DFT results

Mn3FeRh4PdHg3 (Pmm2); r2SCAN meta-GGA; heat of formation -0.3 eV per atom
(10-11)-oriented CaAl2As2 surface (P6_3/mmc); r2SCAN+rVV10; surface energy per unit area 1.0 J/m2